Calculated properties

trigonal Mg₃Sb₂, temperature: 900, bands: hse06, carriers: holes, doping: 19
functional: strained cells' levels (r2SCAN, without spin-orbit coupling)
holes' deformation potential: 3.8 eV